Task: estimate the transition-state theory on rev-vdW-DF2//r2SCAN+rVV10 result for the reaction MeOH → OMe* + H* (dissociative adsorption) on unpassivated InAs(110) surface (1.57 nm² supercell) (remark: r2SCAN+rVV10 missed its lab check on barriers).
Answer: log10 of the rate of crossing the barrier in s⁻¹ (from the gas at 1 Torr, per free site, 100 °C) -5.9, log10 of the rate of crossing the barrier in s⁻¹ (from the gas at 1 Torr, per free site, 200 °C) -4.3, log10 of the rate of crossing the barrier in s⁻¹ (from the gas at 1 Torr, per free site, 300 °C) -3.2, log10 of the rate of crossing the barrier in s⁻¹ (from the gas at 1 Torr, per free site, 400 °C) -2.4, log10 of the rate constant of crossing the barrier in s⁻¹ (from the adsorbed state, 100 °C) -4.7 and log10 of the rate constant of crossing the barrier in s⁻¹ (from the adsorbed state, 200 °C) -1.1